Calculated properties

* melt-quenched amorphous In2O3-SnO2-WO3-MgO (molar ratio 52.7:29:10.7:7.6): r²SCAN with HSE06's shift (remark: a learned potential made the glass) calculated Tauc gap 2.65 eV, refractive index at 633 nm 2.088
* melt-quenched amorphous Al0.72Si0.28O1.21N0.28: r²SCAN with HSE06's shift (remark: a learned potential made the glass) calculated Tauc gap 5.16 eV, refractive index at 633 nm 1.707
* melt-quenched amorphous HfO2-La2O3-TiO2 (molar ratio 61.2:17.6:21.2): r²SCAN with HSE06's shift (remark: a learned potential made the glass) calculated Tauc gap 4.52 eV, refractive index at 633 nm 2.123
* melt-quenched amorphous SnO2-In2O3-SiO2 (molar ratio 71.8:10.5:17.7): r²SCAN with HSE06's shift (remark: a learned potential made the glass) calculated Tauc gap 2.58 eV, refractive index at 633 nm 1.968
* melt-quenched amorphous HfO2-Al2O3-TiO2 (molar ratio 67.1:22:11): r²SCAN with HSE06's shift (remark: a learned potential made the glass) calculated Tauc gap 4.72 eV, refractive index at 633 nm 1.987
* melt-quenched amorphous Te73Sb27: r²SCAN with HSE06's shift (remark: a learned potential made the glass; this method failed a lab check: Tauc gap, between like materials) calculated Tauc gap 0.608 eV
* melt-quenched amorphous SiO2-BaO-P2O5 (molar ratio 63.9:31.4:4.7): r²SCAN with HSE06's shift (remark: a learned potential made the glass) calculated Tauc gap 6.42 eV, refractive index at 633 nm 1.597
* amorphous La49Ti23Zr16Sc12 oxide: r²SCAN with HSE06's shift (remark: a learned potential made the glass) calculated Tauc gap 4.67 eV, refractive index at 633 nm 2.135
* amorphous Ge22Te65Se13: r²SCAN with HSE06's shift (remark: a learned potential made the glass; this method failed a lab check: Tauc gap, between like materials) calculated Tauc gap 0.669 eV
* amorphous As21Ge21Se49S9: r²SCAN with HSE06's shift (remark: a learned potential made the glass; this method failed a lab check: Tauc gap, between like materials) calculated Tauc gap 1.68 eV
* amorphous Si oxynitride with 27% N: r²SCAN with HSE06's shift (remark: a learned potential made the glass) calculated Tauc gap 5.68 eV, refractive index at 633 nm 1.626
* melt-quenched amorphous Se81As10Ge9: r²SCAN with HSE06's shift (remark: a learned potential made the glass; this method failed a lab check: Tauc gap, between like materials) calculated Tauc gap 1.55 eV
* melt-quenched amorphous GeO2-SiO2 (47 mol% SiO2, balance GeO2): r²SCAN with HSE06's shift (remark: a learned potential made the glass) calculated Tauc gap 5.27 eV, refractive index at 633 nm 1.563
* melt-quenched amorphous SiO2-Y2O3 (molar ratio 88.9:11.1): r²SCAN with HSE06's shift (remark: a learned potential made the glass) calculated Tauc gap 6.65 eV, refractive index at 633 nm 1.593
* amorphous Hf56Y34Ta10 oxide: r²SCAN with HSE06's shift (remark: a learned potential made the glass) calculated Tauc gap 5.12 eV, refractive index at 633 nm 2.072
* melt-quenched amorphous TiO2-Ta2O5-Y2O3-ZrO2 (molar ratio 46.8:16.9:13:23.4): r²SCAN with HSE06's shift (remark: a learned potential made the glass) calculated Tauc gap 4.27 eV, refractive index at 633 nm 2.213
* amorphous Hf80Ba20 oxide: r²SCAN with HSE06's shift (remark: a learned potential made the glass) calculated Tauc gap 5.58 eV, refractive index at 633 nm 2.004
* melt-quenched amorphous SiO2-B2O3 (molar ratio 90.7:9.3): r²SCAN with HSE06's shift (remark: a learned potential made the glass) calculated Tauc gap 8.33 eV, refractive index at 633 nm 1.472
* melt-quenched amorphous La2O3-SiO2 (molar ratio 51.5:48.5): r²SCAN with HSE06's shift (remark: a learned potential made the glass) calculated Tauc gap 5.62 eV, refractive index at 633 nm 1.914
* amorphous Si oxynitride with 83% N: r²SCAN with HSE06's shift (remark: a learned potential made the glass) calculated Tauc gap 4.63 eV, refractive index at 633 nm 1.951
* melt-quenched amorphous La2O3-Al2O3-BaO (molar ratio 55.5:26.4:18.2): r²SCAN with HSE06's shift (remark: a learned potential made the glass) calculated Tauc gap 5.26 eV, refractive index at 633 nm 1.940
* melt-quenched amorphous SnO2-HfO2-In2O3-Ga2O3 (molar ratio 37.2:34.6:15.4:12.8): r²SCAN with HSE06's shift (remark: a learned potential made the glass) calculated Tauc gap 3.19 eV, refractive index at 633 nm 2.038
* amorphous Zr61Hf20Y19 oxide: r²SCAN with HSE06's shift (remark: a learned potential made the glass) calculated Tauc gap 5.16 eV, refractive index at 633 nm 2.130
* melt-quenched amorphous Se58Ge23As19: r²SCAN with HSE06's shift (remark: a learned potential made the glass; this method failed a lab check: Tauc gap, between like materials) calculated Tauc gap 1.46 eV
* melt-quenched amorphous SiO0.58N0.95: r²SCAN with HSE06's shift (remark: a learned potential made the glass) calculated Tauc gap 5.15 eV, refractive index at 633 nm 1.862
* melt-quenched amorphous TiO2-HfO2-Ta2O5 (molar ratio 82.9:13.5:3.6): r²SCAN with HSE06's shift (remark: a learned potential made the glass) calculated Tauc gap 4.10 eV, refractive index at 633 nm 2.364
* melt-quenched amorphous Si0.62Al0.22Ca0.16O0.76N0.65: r²SCAN with HSE06's shift (remark: a learned potential made the glass) calculated Tauc gap 5.28 eV, refractive index at 633 nm 1.812
* melt-quenched amorphous SiO2-Al2O3-B2O3 (molar ratio 64.9:21.6:13.5): r²SCAN with HSE06's shift (remark: a learned potential made the glass) calculated Tauc gap 6.97 eV, refractive index at 633 nm 1.496
* melt-quenched amorphous Si0.79Sr0.21O1.32N0.31: r²SCAN with HSE06's shift (remark: a learned potential made the glass) calculated Tauc gap 5.39 eV, refractive index at 633 nm 1.642
* amorphous Pb35Bi29Si19La17 oxide: r²SCAN with HSE06's shift (remark: a learned potential made the glass) calculated Tauc gap 3.31 eV, refractive index at 633 nm 2.207
* ZrBaOxNy glass (Zr:Ba = 75:25, O:N = 87:13): r²SCAN with HSE06's shift (remark: a learned potential made the glass) calculated Tauc gap 3.90 eV, refractive index at 633 nm 2.168
* melt-quenched amorphous TiO2-HfO2 (35 mol% HfO2, balance TiO2): r²SCAN with HSE06's shift (remark: a learned potential made the glass) calculated Tauc gap 4.12 eV, refractive index at 633 nm 2.309